{"compound": "gaseous As(iPr)3", "method": "PBE0-D3(BJ)", "minimum As-C distance from the central atom to a ligand [Å]": 1.991, "longest As-C bond length, centre to ligand [Å]": 2.002, "IAO charge on the central As [e]": 0.45, "QTAIM charge on the central As [e]": 0.80}
{"compound": "low-density non-crystalline InGaZnO4 (mass density 5.53 g/cm³)", "system": "O atom (bonded to 2 In and 1 Ga; to 3 In and 1 Ga without the defect; 2.88 Å from the defect) at interstitial H (charge -1; as a hydroxyl; nearest metals Zn at 2.4 Å, Ga at 2.4 Å, Ga at 2.5 Å, Ga at 2.6 Å and In at 2.7 Å)", "method": "DFT-r2SCAN", "remark": "such values missed their lab check; a learned potential made the glass; metals trap two of the electrons, and in HSE06 such forms are almost never as stable as charge +1; includes a lasting rearrangement of the glass", "electric quadrupole coupling constant C_Q of the O-17 nucleus [MHz]": 4.24, "electric-field-gradient (EFG) asymmetry η": 0.18}
{"compound": "the gas-phase dissociation Hthd → (CH3)2CC(OH)CHC(O)C(CH3)3 + CH3", "system": "parent molecule: 2,2,6,6-tetramethyl-3,5-heptanedione (enol)", "method": "B2GP-PLYP-D3(BJ)//ωB97X-D3(BJ)", "remark": "not checked against measurements", "BDE at 0 K [eV]": 3.10}
{"compound": "monoclinic ZrO2", "space_group": "P21/c", "system": "As on O's site, charge 0, spin 1/2, on the O site with 3 Zr at a mean 2.09 Å, about C1 symmetry, nucleus: O with 3 Zr at 2.08 to 2.23 Å, 2.6 Å from the atom with the most spin", "method": "r2SCAN on HSE06 geometries", "remark": "this charge is never the stable one", "¹⁷O quadrupole coupling constant [MHz]": -1.16, "net unpaired spin inside the atomic Voronoi polyhedron [electrons]": 0.047}
{"compound": "Ca and Ta co-doped wurtzite AlN (8.33% and 4.17% of cation sites, respectively)", "system": "unstressed, disorder represented by a single Al42Ca4Ta2N48 quasirandom cell", "method": "r2SCAN+rVV10", "remark": "this method missed its lab check", "ε_∞ perpendicular to c": 4.50, "electronic dielectric constant along [0001]": 4.70}
{"compound": "gaseous InCl3⁻", "system": "doublet, anion of: indium trichloride", "method": "ωB97X-D3(BJ)", "zero-point vibrational energy [eV]": 0.072}
{"compound": "bulk SiGe (F-43m) in which B substitutes for 6.25% of the Ge (N_B = 1.5×10²¹ cm⁻³)", "system": "non-SOC calculation, ordered alloy host at its undoped r2SCAN lattice constants, periodic neutral impurity array", "method": "TASK on r2SCAN geometries", "remark": "not checked against measurements", "rms hole–impurity matrix element times supercell volume at momentum transfer 0.80 Å⁻¹, 0.36 eV from the band edge [eV Å³]": 24}
{"compound": "L12 Ga3Sc", "space_group": "Pm-3m", "method": "r2SCAN + Boltzmann transport", "remark": "this method missed its lab check", "λ_mfp at 295 K, from ρλ/ρ_e-ph [nm]": 7.36, "current-weighted electron MFP at 295 K [nm]": 8.30}
{"compound": "MoOCl3 on B/Mo(110) at an B precoverage of 23.2 atoms/nm²", "system": "in-plane cell area 1.12 nm²", "method": "r2SCAN+rVV10//rev-vdW-DF2", "remark": "the same calculation in rev-vdW-DF2 missed its lab check on clean surfaces", "adsorbate binding energy (negative = attractive) [eV]": -3.49}
{"compound": "relaxed-Si0.5Ge0.5(001)/SiO2 heterostructure", "system": "Ge dangling bond (backed by two Si and one Ge) (charge 0; spin moment 1 μB; 1.4 Å into the Si0.5Ge0.5 from the interface; nearest its centre are Ge at 0.0 Å, Si at 2.4 Å and Si at 2.4 Å) in a stack", "method": "PBEsol on HSE06 geometries", "remark": "atoms' shifts narrowly missed their lab check; one small model of the interface; the alloy is an ordered stand-in", "initial-state shift in the 2p binding energy of one silicon atom caused by the defect centered 4.0 Å away [eV]": 0.00, "initial-state shift in the 2p binding energy of one silicon atom caused by the defect centered 4.1 Å away [eV]": 0.01}
{"compound": "NiAl", "space_group": "Pm-3m", "system": "randomly placed interstitial C atoms, 11.8 per 100 lattice sites, begun on the site that a learned potential chose", "method": "DFT-PBEsol", "remark": "the interstitials may not be on their most stable site; many interstitials left their starting site; many defects may have changed form on relaxing; a cell changed shape, which a film might not allow", "typical spacing from one carbon atom to the closest other carbon atom [Å]": 3.31, "typical nearest-neighbor distance from C to Al [Å]": 2.01, "typical nearest-neighbor distance from C to Ni [Å]": 1.88, "typical spacing from one aluminum atom to the closest other aluminum atom [Å]": 2.77, "typical nearest-neighbor distance from Al to Ni [Å]": 2.40, "typical spacing from one nickel atom to the closest other nickel atom [Å]": 2.62}
{"compound": "Si0.5Ge0.5(100)-(2×1), with one Cl on each dimer atom versus amorphous SiO2 with 4.1 OH per nm²", "system": "initial uptake of B2H6 with no inhibitor, precursor pressure at the surface 10 Pa", "method": "transition-state theory on ωB97M-V//r2SCAN+rVV10 (no better than guessing on published processes)", "remark": "r2SCAN+rVV10 missed its lab check on sticking probabilities; first steps on ideal surfaces, not a film's selectivity; one patch of a glass that a learned potential made; the limits are for a further step that takes 1 s or no time; the slab has a lower form; this approach missed its lab check on selectivity; uptake on Cl-terminated SiGe may be too low", "lower limit of log10 of the uptake-rate selectivity for Cl-terminated SiGe over SiO2 at 400 °C": -12.4, "lower limit of log10 of the uptake-rate selectivity for Cl-terminated SiGe over SiO2 at 500 °C": -12.5, "lower limit of log10 of the uptake-rate selectivity for Cl-terminated SiGe over SiO2 at 600 °C": -12.6, "upper limit of log10 uptake-rate selectivity for Cl-terminated SiGe over SiO2 at 400 °C": -7.7, "upper limit of log10 uptake-rate selectivity for Cl-terminated SiGe over SiO2 at 500 °C": -6.6, "upper limit of log10 uptake-rate selectivity for Cl-terminated SiGe over SiO2 at 600 °C": -5.8}
{"compound": "β-Si3N4(0001) with 6.0 NH2 and 6.0 NH per nm²", "system": "etch step (*N)SiF3 + H2(g) → *NH + SiHF3(g) (H2 breaking the last Si-N back bond; once the site has reacted with 2 HF; the site also has a dative bond), 1.50 nm² cell", "method": "r2SCAN+rVV10", "remark": "the reference surface relaxed to a lower form", "Si-H distance at the transition state (a bond that the reaction forms) [Å]": 1.72, "N-H distance at the transition state (a bond that the reaction forms) [Å]": 1.41, "TS bond distance of the H–H bond cleaved in the reaction [Å]": 0.96, "scissile Si–N bond length in the transition structure [Å]": 2.03, "TS imag. freq. (lower limit) [1/cm]": 1076}
{"compound": "m-hafnia", "system": "missing hafnium atom next to a missing oxygen atom, charge -3, spin 1/2, on the O site with 3 Hf at a mean 2.08 Å, about C1 symmetry, nucleus: O with 4 Hf at 2.15 to 2.23 Å, 2.23 Å from the atom with the most spin", "method": "r2SCAN on HSE06 geometries", "remark": "in a test radical the isotropic part was over 25% off the all-electron value", "¹⁷O isotropic hyperfine coupling constant [MHz]": -10.1, "¹⁷O axial hyperfine parameter b with A∥ = a + 2b [MHz]": -1.67}
{"compound": "clean Si-Co-Si trilayer-terminated CoSi2(111)", "system": "surface Co atom (bonded to 7 Si, and to N of the adsorbate; 0.6 Å below the adsorbate-free surface's top heavy atom) beside intact adsorbed N2O, surface coverage 0.91 nm⁻²", "method": "PBEsol ΔSCF on r2SCAN+rVV10 geometries", "remark": "its lab check passed, but had no case like this; at best metastable, as a reacted form is lower", "Co 2p3/2 BE shift from the substrate signal [eV]": 0.06}
{"compound": "Al2O3/Al0.25Ga0.75N(0001)", "system": "N atom (bonded to 3 Al at 1.91 to 1.95 Å and 1 Ga at 1.97 Å; 3.5 Å into the Al0.25Ga0.75N from the interface at the N face (000-1) of Al0.25Ga0.75N) in a stack", "method": "PBEsol ΔSCF on HSE06 geometries", "remark": "atoms' shifts narrowly missed their lab check; one small model of the interface; the glass has partly ordered", "N 1s binding energy shift relative to the average inside the Al0.25Ga0.75N layer [eV]": -0.11, "initial-state contribution to the N 1s core-level shift relative to the mean line inside the Al0.25Ga0.75N [eV]": -0.36, "core-hole screening contribution to the N 1s shift with respect to the average line in the interior of the Al0.25Ga0.75N [eV]": 0.25}
{"compound": "gas-phase dissociation Ni(CO)3(SMe2)⁺ → Ni(CO)2(SMe2) + CO⁺", "method": "ωB97M-V//ωB97X-D3(BJ)", "remark": "not checked against measurements; the double hybrid and the other functionals disagree", "energy of dissociation at 0 K [eV]": 8.36}
{"compound": "polar orthorhombic (Pca21) Hf0.5Zr0.5O2 with Mn on 3.12% of the cation sites and compensating vacancies on 1.56% of the O sites", "system": "stress-free, one quasi-random Zr16Hf15MnO63 cell, uniform polarization reversal with oxygen crossing the cation planes, through Pbcm", "method": "r2SCAN+rVV10", "remark": "this method missed its lab check; real films switch at far lower fields", "intrinsic coercive field from the maximum slope of the switching path, forward [MV/cm]": 15.6, "backward-switching intrinsic E_c, from the steepest gradient of the energy–polarization path [MV/cm]": 15.6}
{"compound": "amorphous In-Ga mixed oxide with a molar In-to-Ga ratio of 2:1", "system": "Ga atom (neighbours O at 1.82, 1.86 and 1.96 Å; nearest metal In at 2.84 Å; 2.68 Å from the defect) with the most spin in its sphere at an O vacancy holding one H (charge 0; as H on metal; the missing O was bonded to 2 In and 1 Ga; nearest metals In at 1.9 Å, In at 2.0 Å, Ga at 2.7 Å, In at 3.4 Å and In at 3.6 Å)", "method": "DFT-r2SCAN", "remark": "not checked against measurements; a learned potential made the glass; it may ionize in a larger cell; this method's Ga and In couplings were 30 to 70% too small in two measured radicals; the isotropic part lacks core polarization; this form is never the stable one in HSE06", "isotropic hyperfine coupling a_iso of gallium-69 [MHz]": 2197, "⁶⁹Ga principal hyperfine coupling (smallest in magnitude) [MHz]": 2120, "⁶⁹Ga HFC tensor principal value of intermediate magnitude [MHz]": 2122, "largest-magnitude principal value of the ⁶⁹Ga hyperfine tensor [MHz]": 2350}
{"compound": "the reaction CH3NC(CH2)N* → CH2NC(CH2)N* + H* on Si-terminated NiSi2(111)", "method": "rev-vdW-DF2", "remark": "not checked against measurements", "reaction energy with each species adsorbed separately [eV]": 0.59}
{"compound": "an extra La atom in amorphous InGaZnO4", "system": "charge +3, mean over cells' lowest sites", "method": "DFT-r2SCAN", "remark": "a learned potential made the glass", "Bader effective charge of La, positive for electron loss [e]": 2.22, "total spin moment of the cell [Bohr magnetons]": 0}
{"compound": "thermal ALD of RhSi on Si-terminated MnP-type RhSi(011) (axes b < a < c) from Rh(Me-amd)(CO)2, then SiH4", "system": "doses: 10 Pa for 2 s then 100 Pa for 10 s, with 5 s purges, Me-amd: N,N'-dimethylacetamidinate", "method": "a mean-field microkinetic model on optB88-vdW//rev-vdW-DF2 (worse than guessing on published processes)", "remark": "this model missed its lab check; growth from the precursor alone may be false; the precursor already loosens a ligand as it lands; the model has no sink for the precursor's carbon, so any that stays limits growth; unlimited, CVD-like growth from an endless supply of gas, with solid C favoured", "net GPC (Rh, 200 °C) [atoms/nm²]": 5.1, "net GPC (Si, 200 °C) [atoms/nm²]": 6.8, "net GPC (Rh, 300 °C) [atoms/nm²]": 670, "net GPC (Si, 300 °C) [atoms/nm²]": 890, "net GPC (Rh, 400 °C) [atoms/nm²]": 23000, "net GPC (Si, 400 °C) [atoms/nm²]": 30000}
{"compound": "dissociation of ZrF3(NH2) into ZrF2(NH2) and F in the gas phase", "method": "PBE0-D3(BJ)//ωB97X-D3(BJ)", "remark": "not checked against measurements", "BDE at 0 K [eV]": 6.52}
{"compound": "an adlayer of BH on Ni(111)", "system": "0.85 nm² cell", "method": "r2SCAN+rVV10//rev-vdW-DF2", "remark": "not checked against measurements", "E_form per adsorbate (mean, 18.9 nm⁻², reference states BH3(g), H2(g)) [eV]": -1.40, "E_form per adsorbate (mean, 21.2 nm⁻², reference states BH3(g), H2(g)) [eV]": -1.28}